Computed values

Task: estimate the r2SCAN+rVV10 result for Ge adatom on free-standing monolayer 2H-MoTe$_{2}$.
Answer: most stable charge with Fermi level in mid gap 0.00 e

Q: What does r2SCAN + T-matrix and Boltzmann transport give for V_Se in sphalerite zinc selenide (+2 charge state, 1 × 10²⁰ defects per cm³, excluding phonon scattering by free carriers) (remark: this method missed its lab check on dopants that give free carriers; the defect's scattering is probably a little low; a lower structure may have been missed; this charge state may not be the stable one)?
A: The reduction of the lattice thermal conductivity at 300 K is 48 % and the added thermal resistivity at 300 K is 52 m K/kW.

Task: estimate the harmonic transition-state theory on r2SCAN+rVV10//rev-vdW-DF2 result for the elementary step Al(CH3)3* + RuF5* → Al(CH3)3F* + RuF4* on Al/Ru-terminated RuAl(110) (remark: the same calculation in rev-vdW-DF2 missed its lab check on barriers; a bond is so stretched that an adsorbate may be little more than its pieces; the energy of spin polarization is rev-vdW-DF2's; only an estimate, as no saddle converged; the slab's lower magnetic state isn't used).
Answer: log10 of the backward rate constant in s⁻¹ (300 °C, per site at unit coverages) -2.3

Q: What does r2SCAN+rVV10 give for the polar Pca2₁ phase of HfO$_{2}$ with 6.25 cat.% Al and 6.25 cat.% Nb (uniform switching through the tetragonal structure, (001) film, ε$_{biax}$ = -2%, one quasirandom Hf$_{28}$Al$_{2}$Nb$_{2}$O$_{64}$ cell) (remark: this method missed its lab check; the tetragonal structure is distorted; real films switch at far lower fields)?
A: The intrinsic coercive field from the path's steepest slope (forward) is 16.3 MV/cm and the intrinsic coercive field from the path's steepest slope (backward) is 21.2 MV/cm.

Q: What does HSE06 give for K on the Ga site (KGa) in wurtzite gallium nitride (charge +1, spin 3/2, about Cs symmetry, nucleus: N with 4 Ga at 1.94 to 1.95 Å, 2.87 Å from the atom with the most spin, mean of 3 alike) (remark: a state with opposed spins is lower; the ground state is unsure)?
A: The isotropic ¹⁴N hyperfine coupling a is 1.70 MHz, the axial ¹⁴N hyperfine coupling b (A∥ = a + 2b) is 0.91 MHz, the quadrupole coupling eQVzz/h of ¹⁴N is 0.18 MHz, the field-gradient asymmetry η is 0.66, the net spin on the atom (in its Voronoi cell) is 0.047 electrons and the net s spin on the atom (in its PAW sphere) is 0.002 electrons.

Task: estimate the TASK on r2SCAN+rVV10 geometries result for arsenic-doped 2H-MoS$_{2}$ (P63/mmc) at a doping level of 5.8×10²⁰ atoms/cm³ (1.56% S-site substitution) (periodically doped bulk layered solid, neutral dopants, cell held at the pristine r2SCAN+rVV10 size and shape, no spin-orbit interaction) (remark: not checked against measurements).
Answer: band velocity relative to the undoped band's (corrected for the array's band folding, at the Fermi surface) 0.96, spectral weight kept by the unfolded band (at the Fermi surface) 88 %, share of the band on As (at the Fermi surface) 2.9 % and share of the band on the replaced atom before doping (at the Fermi surface) 0.5 %

Task: estimate the HSE06 result for a Ge dangling bond (backed by two Si and one Ge) with added OH near the interface of SiO2 on relaxed Si0.75Ge0.25(001) (0.9 Å into the Si0.75Ge0.25 from interface 1) (remark: one site in one model; the passivant also bonds to other atoms; its rebonding leaves an atom further out short of a bond).
Answer: net spin moment (charge state +1) 1 μB and largest Hirshfeld spin of one atom, on Ge (charge state +1) 0.52 μB

Q: What does transition-state theory with Eckart tunneling on PW6B95-D3(BJ)//ωB97X-D3(BJ) give for the exchange reaction RhCl3(g) + Si2H6(g) → RhHCl2(g) + SiH3SiH2Cl(g) (remark: not checked against measurements; in ωB97M-V at 300 °C it's limited by collisions, so only an upper bound; a ground state's spin is unsure; needs a change of spin, so may be far slower; overstated, as the saddle lies below the reactants; a path in another spin may be far faster)?
A: The log10 of the rate constant in cm³ molecule⁻¹ s⁻¹ (100 °C, triplet path, high-pressure limit) is -9.5, the log10 of the rate constant in cm³ molecule⁻¹ s⁻¹ (200 °C, triplet path, high-pressure limit) is -9.4, the log10 of the rate constant in cm³ molecule⁻¹ s⁻¹ (300 °C, triplet path, high-pressure limit) is -9.4 and the log10 of the rate constant in cm³ molecule⁻¹ s⁻¹ (400 °C, triplet path, high-pressure limit) is -9.6.

Q: What does rev-vdW-DF2 give for stepped Rh(211) with one Rh atom at a depth of 0.7 Å replaced by Sc (remark: this method missed its lab check on pure metals)?
A: The substitution energy (Sc taken from solid Sc, Rh returned to solid Rh) is -2.85 eV and the segregation energy (from the like site 4.5 Å deep, negative if this site is favored) is -0.95 eV.

Q: What does HSE06 give for substitutional hafnium (Hf_Ga) near the interface in an amorphous HfO$_{2}$-on-InGaZnO$_{4}$ stack, both layers amorphous (1.1 Å from interface 1 in a-InGaZnO$_{4}$, coordinated by 5 O) (remark: one site in one model)?
A: The net spin moment (charge state +1) is 0.00 μB, the length of the Hf atom's shortest bond, to O (charge state +1) is 1.952 Å and the intrinsic atomic orbital (IAO) charge of the Hf atom (charge state +1) is 1.50 e.

Task: estimate the TASK on r2SCAN geometries result for ZnTe (F-43m) with Cu on 3.12% of the Zn sites (5.6×10²⁰ cm⁻³) (periodic array of neutral dopants, at the undoped r2SCAN+rVV10 lattice, no spin-orbit coupling) (remark: not checked against measurements).
Answer: Fermi level below the valence band edge (undoped host with as many holes in rigid bands) 0.164 eV and density of states at the Fermi level (undoped host with as many holes in rigid bands) 5.1e+21 per eV per cm³

Q: What does HSE06 give for the Li-Zn pair (LiGa–ZnGa) in β-gallium oxide (ground-state structure at each charge state q) (remark: not checked against measurements)?
A: The lowest principal value of the elastic dipole (positive if it expands the crystal) (charge -1, Fermi level at the valence band top) is 1.4 eV, the middle principal value of the elastic dipole (positive if it expands the crystal) (charge -1, Fermi level at the valence band top) is 6.3 eV and the highest principal value of the elastic dipole (positive if it expands the crystal) (charge -1, Fermi level at the valence band top) is 14.1 eV.

Task: estimate the HSE06 result for C on O's site next to Sr on Zr's site in monoclinic ZrO2 [P21/c] (charge +1, spin 1/2, on the O site with 3 Zr at a mean 2.09 Å, about C1 symmetry, nucleus: Sr with 6 O at 2.31 to 2.44 Å and 1 C at 2.54 Å, part of the defect, 2.54 Å from the atom with the most spin) (remark: this charge is never the stable one; the isotropic part lacks core polarization).
Answer: isotropic ⁸⁷Sr hyperfine coupling a 2.30 MHz and axial ⁸⁷Sr hyperfine coupling b (A∥ = a + 2b) -0.96 MHz

Task: estimate the rev-vdW-DF2 result for MoBr$_{4}$ on Si-terminated Mo$_{3}$Si(110) with a preadsorbed CH$_{3}$ density of 7.4 × 10¹⁴ cm⁻² (simulation cell of 1.35 nm² in the surface plane) (remark: this method missed its lab check on clean surfaces; the layer has a lower arrangement that the search missed).
Answer: adsorption energy (negative if bound) -0.45 eV

Task: estimate the optB88-vdW//rev-vdW-DF2 result for CH$_{3}$ adsorbed on the Al/Cu-terminated (001) surface of η2-CuAl, indexed with b < c < a (remark: the same calculation in rev-vdW-DF2 missed its lab check on binding energies).
Answer: harmonic free energy of adsorption at 10 Pa (200 °C) -1.32 eV, harmonic free energy of adsorption at 10 Pa (300 °C) -1.09 eV and harmonic free energy of adsorption at 10 Pa (400 °C) -0.87 eV

Q: What does HSE06 on r2SCAN geometries give for an O atom (bonded to 4 In; 2.91 Å from the defect) at an O vacancy holding two H (charge 0; as two H on metals; the missing O was bonded to 4 In; nearest metals In at 1.7 Å, In at 2.4 Å, In at 2.4 Å, In at 2.8 Å and Zn at 3.7 Å) in amorphous In-Zn mixed oxide with a molar In-to-Zn ratio of 2:1 (remark: such values missed their lab check; a learned potential made the glass; includes a lasting rearrangement of the glass)?
A: The quadrupole coupling C_Q of ¹⁷O is 2.93 MHz.

Q: What does TASK give for interstitial H near the interface of Si3N4 on the polar faces of GaN (2.5 Å into the GaN from interface 2, the N face, (000-1), of GaN against Si3N4, bonded to 1 N at charge +1, bonded to 2 Ga at charge -1) (remark: one site in one model; the same calculation in HSE06 missed its lab check)?
A: The transition level above valence band of GaN (+1/-1) is 2.64 eV.

Q: What does PBEsol on r2SCAN geometries give for Si impurity in hexagonal ZrB$_{2}$ (zirconium diboride) [P6/mmm, #191] (chemical potentials bounded by the elemental phases or spontaneous vacancy formation, competing compounds not considered) (remark: not checked against measurements; may not be converged with the cell's size; this route is in doubt)?
A: The equilibrium activation energy of diffusion as an interstitial, from its most stable site (Zr-rich) is 11.12 eV and the equilibrium activation energy of diffusion as an interstitial, from its most stable site (B-rich) is 9.50 eV.

Q: What does HSE06 give for Pd on the In site (PdIn) in bixbyite indium oxide (charge 0, spin 1/2, on the In site with 6 O at a mean 2.18 Å, about Ci symmetry, nucleus: In with 6 O at 2.12 to 2.23 Å, 3.81 Å from the atom with the most spin, mean of 2 alike) (remark: the isotropic part lacks core polarization)?
A: The principal ¹¹⁵In hyperfine value (smallest in size) is 6.87 MHz, the principal ¹¹⁵In hyperfine value (middle in size) is 7.27 MHz and the principal ¹¹⁵In hyperfine value (largest in size) is 8.28 MHz.

Q: What does transition-state theory on HSE06-D3(BJ)//r2SCAN+rVV10 give for the reaction O-Zr(NMe2)3* + O3 → O-Zr(NMe2)2(NMeCH2-OOOH)* (oxidant's insertion; following O-H* + Zr(NMe2)4 → O-Zr(NMe2)3* + HNMe2; the grafted Zr is bonded to one O and one OH of the surface) on α-cristobalite SiO$_{2}$(101) terminated by 4.9 non-geminal single silanol groups per nm² (1.63 nm² slab cell) (remark: not checked against measurements; a higher saddle may lie on the way; a lower path may exist; a spin crossing wasn't calculated; an electron probably moves on adsorption; its electronic state is in doubt; one determinant describes ozone poorly; other bonds change too; the starting surface has a lower form; the surface has already gained unpaired spins)?
A: The log10 of the rate constant of crossing the barrier in s⁻¹ (from the adsorbed state, 100 °C) is 0.0, the log10 of the rate constant of crossing the barrier in s⁻¹ (from the adsorbed state, 200 °C) is 2.8, the log10 of the rate constant of crossing the barrier in s⁻¹ (from the adsorbed state, 300 °C) is 4.6 and the log10 of the rate constant of crossing the barrier in s⁻¹ (from the adsorbed state, 400 °C) is 5.9.

Q: What does CCSD(T)//ωB97X-D3(BJ) give for the gas-phase ion-pair formation e⁻ + SnH(NMe2)2 → Sn(NMe2)2⁺ + H⁻ + e⁻ (remark: not checked against measurements)?
A: The thermochemical threshold energy at 0 K is 7.56 eV.

Q: What does LAK on r2SCAN geometries give for an O atom (bonded to 1 Ga and 3 Zn; 3.71 Å from the defect) at an O vacancy (charge +2; the missing O was bonded to 2 In and 2 Zn; nearest metals Zn at 2.2 Å, In at 2.2 Å, Zn at 2.6 Å, In at 2.6 Å and Ga at 3.3 Å) in amorphous 5:1:6 indium-gallium-zinc oxide (remark: such values missed their lab check; a learned potential made the glass)?
A: The quadrupole coupling C_Q of ¹⁷O is -1.78 MHz.

Q: What does r2SCAN ΔSCF on HSE06 geometries give for a Ga atom (bonded to 2 O at 1.83 to 1.92 Å and 2 As at 2.46 to 2.53 Å; bonded to the added O; 0.6 Å into the In0.5Ga0.5As from the interface) at a Ga dangling bond (backed by two As and one O) with added OH (charge 0; 0.2 Å into the amorphous Al2O3 from the interface) in a stack of Al2O3 on cation-terminated In0.5Ga0.5As(001) (remark: atoms' shifts narrowly missed their lab check; one small model of the interface; the alloy is an ordered stand-in)?
A: The core-level Ga 2p binding-energy shift (relative to the same atom without the defect) is 0.04 eV.

Task: estimate the PBEsol on HSE06 geometries result for B on Ge's site next to interstitial F in zinc-blende SiGe [F-43m] (an ordered alloy, charge -1, spin 1/2, about Cs symmetry, nucleus: Si with 4 Ge at 2.35 to 2.40 Å, 2.35 Å from the atom with the most spin) (remark: this charge is never the stable one; probably depends on the cell's size; the isotropic part lacks core polarization).
Answer: isotropic ²⁹Si hyperfine coupling a -49.6 MHz and axial ²⁹Si hyperfine coupling b (A∥ = a + 2b) -1.23 MHz